{"compound": "gas-phase reaction Si(NMe2)4 + NH3 → Si(NH2)(NMe2)3 + HNMe2", "method": "transition-state theory on ωB97M(2)//PBE0-D3(BJ)", "remark": "not checked against measurements; the barrier from the reactants' complex may be much higher", "log10(k′/s⁻¹), with k′ the pseudo-first-order rate constant at 100 Pa co-reactant and 200 °C": -15.4, "log10(k′/s⁻¹), with k′ the pseudo-first-order rate constant at 100 Pa co-reactant and 300 °C": -12.4, "log10(k′/s⁻¹), with k′ the pseudo-first-order rate constant at 100 Pa co-reactant and 400 °C": -10.2}
{"compound": "reaction Ti(N(CH3)2)(Cp)* → Ti(Cp)* + N(CH3)2* on Si-terminated C49-TiSi2(021) (axes a < c < b)", "method": "optB88-vdW//rev-vdW-DF2", "remark": "the same calculation in rev-vdW-DF2 missed its lab check; no saddle was found on the path", "energy of the highest point on the proposed path relative to the adsorbed reactant [eV]": 0.17}
{"compound": "Ga3 Ti2", "space_group": "P4/m", "system": "structure optimized with r2SCAN", "method": "HSE06 hybrid DFT", "ρλ along the a axis at constant λ [×10⁻¹⁶ Ω m²]": 14.0, "product of bulk resistivity and electron mean free path for current along c, with constant mean free path [×10⁻¹⁶ Ω m²]": 20.0, "ρ0λ from the directionally averaged conductivity in the constant-mean-free-path approximation [×10⁻¹⁶ Ω m²]": 15.6}
{"compound": "reaction [SiO(OH)3]⁻ + H4SiO4 ⇌ [Si(H2SiO4)(OH)3]⁻ + H2O in aqueous solution", "system": "ligand, in any protonation state: silicate", "method": "ωB97M-V/C-PCM//B3LYP-D4 with no outer waters", "remark": "not checked against measurements, and ωB97M-V/SMD's mean absolute error on binding constants is 8.1 log units", "log10 equilibrium constant (25 °C)": 4.5}
{"compound": "the gas-phase dissociative ionization e⁻ + Zn(NEtMe)2 → Zn(NEtMe)⁺ + NEtMe + 2 e⁻", "method": "r2SCAN-D4//ωB97X-D3(BJ)", "remark": "not checked against measurements", "Eth (thermochemical, 0 K) [eV]": 9.89}
{"compound": "Ru(0001), with a quarter layer of O in hcp hollows (2×2)", "system": "surface Ru atom (bonded to O and 9 Ru, and to Hf of the adsorbate; 1.3 Å below the adsorbate-free surface's top heavy atom) beside intact adsorbed Hf(OMe)4, coverage 0.99 per nm²", "method": "r2SCAN+rVV10", "length of the Ru–O bond [Å]": 2.08, "d_min(Ru–Ru) [Å]": 2.50, "largest bond length d(Ru–Ru) [Å]": 2.82, "Ru–Hf bond length to the adsorbate [Å]": 2.79}
{"compound": "bond scission of adsorbed HCHO that gives HCO* and H* on nickel (111)", "method": "RPBE//rev-vdW-DF2", "forward activation barrier from the adsorbed reactant [eV]": 0.35, "TS energy vs. gas-phase reactant [eV]": 0.12}
{"compound": "an isolated pair of neutral Si and P atoms", "system": "lowest electronic state found, head-on collision, by centre-of-mass energy", "method": "scalar-relativistic r2SCAN", "remark": "not checked against measurements", "distance of closest approach at 1 eV [Å]": 1.551, "distance of closest approach at 3 eV [Å]": 1.493, "distance of closest approach at 10 eV [Å]": 1.359, "distance of closest approach at 30 eV [Å]": 1.154, "distance of closest approach at 100 eV [Å]": 0.855, "distance of closest approach at 300 eV [Å]": 0.615}
{"compound": "perovskite SrTiO3 with 1 Zn for Ti and 2 La for Sr in 4 formula units", "system": "lowest arrangement found, stress-free, space group P1, pseudocubic axes a ≤ b ≤ c", "method": "r2SCAN+rVV10", "remark": "not checked against measurements", "a-axis lattice constant [Å]": 3.914, "b [Å]": 3.923, "unit cell parameter c [Å]": 3.926, "V per formula unit [Å3]": 60.28, "average cation–anion–cation bond angle between linked octahedra [degrees]": 161.6, "maximum absolute deviation of the lattice angles α, β, γ from 90° [degrees]": 0.2}
{"compound": "alpha-quartz silica", "system": "Zn-for-Si substitution, spin-polarized, total moment 0 μB at charge state 0 and 1 μB at charge state -1", "method": "DD-r2SCAN", "remark": "a lower electronic state was found; such values missed their lab check", "Franck–Condon relaxation energy in charge state 0 after a vertical transition from charge state -1 [eV]": 3.59, "Franck–Condon relaxation energy in charge state -1 after a vertical transition from charge state 0 [eV]": 5.84}
{"compound": "α-Al2O3 (0001) (hydroxylated, bridging OH: 15.3 nm⁻²)", "system": "Si atom (in Cl5Si2; bonded to 2 Cl and Si, and to 3 O of the surface) of the adsorbed product of the step O-H* + Si2Cl6 → O-Si(SiCl3)Cl2* + HCl (SiCl3 = trichlorosilyl), surface concentration Γ = 0.73 nm⁻²", "method": "r2SCAN+rVV10", "remark": "the product may have lower forms", "smallest bonded Si–Cl distance [Å]": 2.19, "largest bonded Si–Cl distance [Å]": 2.27, "Si–Si bond length [Å]": 2.41, "shortest adsorbate–surface Si–O distance [Å]": 1.70, "longest Si–O bond length to the surface [Å]": 1.93, "height z (z = 0 at the top heavy atom of the adsorbate-free surface) [Å]": 1.2}
{"compound": "hydrogen interstitial near the heterointerface of an amorphous HfO2 film on amorphous InGa3Zn2O8", "system": "z = 1.2 Å into a-InGa3Zn2O8 (z = 0 at interface 2), nearest bonded atoms 1 O at q = +1 and 2 Zn at q = -1", "method": "HSE06 hybrid DFT", "remark": "one site in one model", "net spin moment of the cell at charge +1 [μ_B]": 0.00, "nearest-neighbor distance of the H atom, to O, charge state +1 [Å]": 0.967, "partial charge of the hydrogen atom from intrinsic atomic orbitals, charge state +1 [e]": 0.36}
{"compound": "Zn-doped tetragonal (P42/nmc) HfO2 with Zn on 9.38% of cation sites and compensating vacancies on 4.69% of O sites", "system": "fully relaxed, single Hf29Zn3O61 SQS", "method": "DFT-LDA", "remark": "not checked against measurements; the tetragonal cell is distorted, and is tetragonal only on average", "mean high-frequency relative permittivity": 5.05}
{"compound": "anatase-type TiO2 with Ti-site co-doping by 1 Ga and 1 P per 16 formula units", "system": "stress-free P1 cell, most stable atomic arrangement found, axes from the ideal anatase lattice (a ≤ b), evaluated for a single domain at 0 K with strain clamped", "method": "DFT-LDA", "remark": "the same calculation in r2SCAN+rVV10 missed its lab check; the cell is polar, so this may be a frozen ferroelectric's response", "isotropic average of the static dielectric tensor": 36.8, "static εr (E ∥ a)": 45.5, "static εr along b": 42.4, "static k value in the c direction": 22.3}
{"compound": "OH-containing amorphous SiO2 (OH/Si molar ratio 1/6, cell composition Si36O75H6)", "system": "reaction Si-O + NH3 → Si-NH2 + H-O of one molecule with one Si-O bond, final state, one representative site with initial d(Si–O) = 1.61 Å and ∠Si–O–Si = 156°, attacked Si neighbors 4 O, leaving O neighbors 2 Si", "method": "r2SCAN+rVV10", "remark": "the glass is a bond-switching model", "Si–O distance (attacked atom to leaving atom) [Å]": 3.17, "distance between the attacked Si and the N of the molecule [Å]": 1.70, "distance d(N–H) between the molecule's N and the H being transferred [Å]": 1.84, "O(leaving)–H(transferred) distance [Å]": 0.98}
{"compound": "one Bi atom on free-standing monolayer 1T-HfSe2 with two Se vacancies, one in each face and as close as they can be", "method": "r2SCAN+rVV10", "remark": "not checked against measurements; may not be converged; the empty opening is metastable; leaving the opening costs more", "through-plane migration barrier across the sheet from the landing site [eV]": 1.79}
{"compound": "gas-phase ion-pair formation e⁻ + InMe3 → InMe2⁺ + CH3⁻ + e⁻", "method": "CCSD(T)//ωB97X-D3(BJ)", "remark": "not checked against measurements", "Eth (thermochemical, 0 K) [eV]": 8.51}
{"compound": "OH/4H-SiC(0001) (1 OH on every top-layer Si)", "system": "O atom (in ClMoO2; bonded to Mo; accepting an H bond from O; one of 2 alike) of the adsorbed product of the step O-H* + MoO2Cl2 → O-MoO2Cl* + HCl, surface concentration Γ = 1.02 nm⁻²", "method": "PBEsol ΔSCF on r2SCAN+rVV10 geometries", "remark": "its lab check passed, but had no case like this; an idealized termination; the product may have lower forms; less sure, as electrons probably drifted into a level that the hole pulls down", "O 1s core-electron binding energy (CEBE) from the adsorbate-free substrate's vacuum level on a scale anchored to one measured line [eV]": 535.41}
{"compound": "wurtzite gallium nitride", "space_group": "P63mc", "system": "P-for-N substitution, charge state q = 0", "method": "DFT (PBEsol)", "minimum principal value of the onsite force-constant tensor Φii of the phosphorus atom [eV/Å²]": 20.7, "on-site IFC of P (intermediate axis) [eV/Å²]": 20.7, "on-site IFC of P (stiffest axis) [eV/Å²]": 21.1}
{"compound": "amorphous ternary oxide containing indium and gallium in a mole ratio of 1 to 5", "system": "Ga atom (neighbours O at 1.83, 1.84, 1.87 and 1.91 Å; nearest metal Ga at 3.07 Å; 4.69 Å from the defect) at an O vacancy (charge +1; the missing O was bonded to 3 Ga; nearest metals Ga at 1.7 Å, Ga at 1.9 Å, Ga at 2.3 Å, In at 3.5 Å and Ga at 3.7 Å)", "method": "r2SCAN meta-GGA", "remark": "a learned potential made the glass; this form is never the stable one in HSE06", "s-orbital spin population in the atom's PAW sphere [electrons]": 0.002, "l = 1 projected spin population in the atom's PAW augmentation sphere [electrons]": 0.002, "d-orbital spin population in the atom's PAW sphere [electrons]": 0.001}
{"compound": "the aqueous cleavage of the Si-Si bond of SiH2(SiH3)-SiH3 (a cluster model of silicon) by OH⁻ with N(CH3)4⁺", "system": "3 further explicit waters, etchant at 1 mol/L, its parts already together, associative path", "method": "LC-ωPBE-D3(BJ)/SMD//B3LYP-D4", "remark": "this method missed its lab check", "G(reactant complex) − G(separated reactants) at 25 °C [kJ mol⁻¹]": 28.5, "free energy of the Si–O bond-forming transition state TS1 relative to the isolated reactants at 25 °C [kJ mol⁻¹]": 52.8, "free energy of intermediate 1 (adduct) at 25 °C with respect to the separated reactants [kJ mol⁻¹]": 38.1, "relative Gibbs energy ΔG of INT2 (bond cleaved, incoming group bound to the central atom, 25 °C, separated reactants as zero) [kJ mol⁻¹]": 49.5, "product-complex free energy at 25 °C, referenced to the free reactants [kJ mol⁻¹]": -57.3}
{"compound": "free pair of neutral nitrogen and selenium atoms", "system": "lowest-lying state found, unrestricted orbitals", "method": "scalar-relativistic r2SCAN", "expectation value of the S² operator with the atoms 0.9 Å apart": 0.75, "expectation value of the S² operator with the atoms 1 Å apart": 0.75, "expectation value of the S² operator with the atoms 1.1 Å apart": 0.75, "expectation value of the S² operator with the atoms 1.2 Å apart": 0.75, "expectation value of the S² operator with the atoms 1.3 Å apart": 0.76, "expectation value of the S² operator with the atoms 1.4 Å apart": 0.76}
{"compound": "amorphous InGaZnO4", "system": "O atom (bonded to 3 In and 1 Ga; 2.89 Å from the defect) at interstitial H (charge -1; as a hydroxyl; nearest metals Zn at 2.5 Å, Ga at 2.6 Å, Ga at 2.6 Å, Zn at 2.7 Å and In at 3.0 Å)", "method": "HSE06 on r2SCAN geometries", "remark": "such values missed their lab check; a learned potential made the glass; it may ionize in a larger cell; metals trap two of the electrons, and in HSE06 such forms are almost never as stable as charge +1; includes a lasting rearrangement of the glass", "¹⁷O quadrupole coupling C_Q (eQV_zz/h) [MHz]": -2.31}
{"compound": "thermal ALD of molybdenum films on Mo(111) from MoCl4, with CH3OH as the second reactant", "system": "doses: 10 Pa for 2 s then 100 Pa for 10 s, with 5 s purges", "method": "a mean-field microkinetic model on optB88-vdW//rev-vdW-DF2 (worse than guessing on published processes)", "remark": "this model missed its lab check; saturation is unsure, as dense layers rebuild the surface; no growth of Mo, with solid MoCl2 favoured; that may be false, as this functional puts deposition too far uphill", "net Mo gain per ALD cycle at a substrate temperature of 100 °C [atoms/nm²]": 0.00}
{"compound": "gas-phase reaction AlH3 → AlH2 + H", "method": "a collision-limit estimate on ωB97M(2)//PBE0-D3(BJ) with Lindemann falloff", "remark": "not checked against measurements", "log10 of the upper limit to the rate constant in s⁻¹ at 300 °C in 100 Pa of N2": -20.5}
{"compound": "clean, stepped (001) surface of silicon (2×1, SB steps, rebonded edge)", "system": "reaction AsH2C(CH3)3(g) → AsHC(CH3)3* + H* (dissociative adsorption) at the two atoms of the upper terrace's last dimer (bare Si and bare Si), in-plane supercell area 4.73 nm²", "method": "r2SCAN+rVV10", "remark": "a bare dimer is flat rather than buckled in some state; other bonds change too; the steps were kept buckled, though a level form with spins is lower in some methods", "zero-point vibrational contribution to the activation energy out of the adsorbed precursor state [eV]": -0.07, "zero-point energy correction to the adsorption energy before reaction [eV]": 0.02}
{"compound": "the reaction Ta(NH)Br2* → Ta(NH)Br* + Br* on N-terminated ε-TaN(10-11)", "method": "rev-vdW-DF2", "remark": "this method missed its lab check; the saddle is mainly another motion than the bond's breaking", "forward activation barrier from the adsorbed reactant [eV]": 0.45}
{"compound": "gas-phase dissociative electron attachment e⁻ + BHEt2 → BEt2⁻ + H", "method": "CCSD(T)//ωB97X-D3(BJ)", "remark": "not checked against measurements", "Eth (thermochemical, 0 K) [eV]": 4.04}
{"compound": "Si-H cleavage by H2O(l) in SiH2F-H", "system": "associative route in pure H₂O, 3 explicit waters in addition to the reactants", "method": "LC-ωPBE-D3(BJ)/SMD//B3LYP-D4", "remark": "this method missed its lab check; in ωB97M-V/SMD it lies below a neighboring minimum, so is no barrier from that side", "TS2 free energy vs. free reactants (2 H transfers, 25 °C) [kJ mol⁻¹]": 54.7}
{"compound": "amorphous Ta2O5 with 4.7 OH/nm²", "system": "reaction Ru(tmm)(CO)3 → Ru(tmm)(CO)2* + CO (Ru(tmm)(CO)3 = tricarbonyl(trimethylenemethane)ruthenium), in-plane cell area 1.27 nm²", "method": "r2SCAN+rVV10", "remark": "this method missed its lab check on barriers; one patch of a glass that a learned potential made; the slab has a lower form", "ETS − EIS, with the adsorbed state as initial state (IS) [eV]": 1.65, "transition-state level, with the zero of energy at the separated reactants [eV]": 0.69}
{"compound": "one Mg atom on free-standing monolayer 1H-WSe2 with two Se vacancies, one in each face and as close as they can be", "system": "where it lands", "method": "r2SCAN+rVV10", "q_Bader(Mg) [e]": 1.54, "site-projected moment of Mg (Hirshfeld scheme) [μ_B]": 0.00, "total spin magnetic moment [μ_B]": 0, "distance of closest approach between Mg and W atoms [Å]": 2.76}
{"compound": "Mo on Zr's site in free-standing monolayer 1T-ZrSe2", "method": "rev-vdW-DF2", "remark": "not checked against measurements", "formation energy when neutral (from bcc Mo and hcp Zr) [eV]": 3.64}